Simulation summary

[DFT-r2SCAN] Fe2NiIrGe8 in Immm, orthorhombic: net magnetization = 0.14 μB/atom
[DFT-PBEsol] Heusler NbCo2Al in Fm-3m, spins 120° spiral: net magnetization = 0.00 μB/atom; vs experimental value: NbCo2Al (Fm-3m): saturation moment per atom 0.338 μB (at 4.2 or 5 K)
[DFT-r2SCAN] FeCo3Ni3 in P6_3/m, hexagonal, -2.4% biaxial strain in the (0001) plane: net magnetization = 1.42 μB/atom
[mBEEF] CeAuGe in P63mc, -2.4% biaxial strain in the (11-20) plane: net magnetization = 0.34 μB/atom